DFT results

According to rev-vdW-DF2, SiFI2 adsorbate on Si-terminated RhSi(011) with the MnP structure (lattice axes b < a < c) (remark: some starts fell apart, so it may be short-lived) has a nearest-neighbour Si_ads–Rh_surf distance of 2.27 Å, a nearest-neighbour I_ads–Si_surf distance of 2.75 Å, a d_F–Si of the adsorbed species of 1.62 Å and a d_max(Si-I) within the adsorbate of 2.79 Å.

At the rev-vdW-DF2 level, SiH2F/Rh(111) (remark: some starts fell apart, so it may be short-lived) shows a nearest-neighbour Si_ads–Rh_surf distance of 2.32 Å, a d_F–Si of the adsorbed species of 1.65 Å and a d_Si–H of the adsorbed species of 1.50 Å.